Calculated properties

When Ni6Pd8In in P-3 is calculated with r2SCAN (remark: the magnetic order is undecided), the maximum magnetic moment on an individual atom is 0.87 Bohr magnetons, the volume magnetization μ$_{0M}$ is 0.30 T, the absolute value of the spin polarization at E$_{F}$ is 47 % and the ferromagnetic stabilization energy relative to the lowest competing magnetic order is 1 meV per magnetic atom.

We ran r2SCAN on tetragonal NbFe$_{2}$Au$_{7}$ in No. 129 and found that its heat of formation is -0.02 eV/atom.

When tetragonal YTaN in No. 129 is calculated with r2SCAN, the heat of formation is -1.28 eV/atom.

We ran r2SCAN on rhombohedral LiTcO$_{3}$ in No. 161 and found that its volume is 9.8 Å³/atom.

We ran r2SCAN on monoclinic PtTiTe$_{4}$ in No. 10 and found that its heat of formation is -0.54 eV/atom.

When triclinic Au$_{4}$S in No. 2 is calculated with r²SCAN+rVV10, the crystallographic density D$_{x}$ is 14.09 g/cm³, the E$_{hull}$ (compound itself excluded from the hull) is 34 meV atom⁻¹, the E$_{coh}$ per atom is 3.67 eV/atom and the DOS at the Fermi level is 0.18 per eV per atom.

We ran r2SCAN on monoclinic CrNiSi$_{2}$ in No. 4 and found that its volume is 11.5 Å³/atom.

When monoclinic Cr$_{7}$N in No. 12 is calculated with r2SCAN, the heat of formation is -0.10 eV/atom.

We ran r²SCAN+U on orthorhombic ZrV$_{2}$O$_{6}$ in No. 62 and found that its volume is 10.3 Å³/atom.

When monoclinic MgCoTe$_{3}$ in No. 4 is calculated with r²SCAN+rVV10, the heat of formation is -0.43 eV/atom.

We ran the RPA on formation and cohesion (on r²SCAN's orbitals) on PO2F in P21 and found that its compound formation energy from RPA total energies is -2.25 eV/atom and its RPA cohesive energy is 4.50 eV/atom.

We ran r2SCAN on triclinic Sr$_{2}$IrSiSe$_{6}$ in No. 2 and found that its heat of formation is -1.19 eV/atom.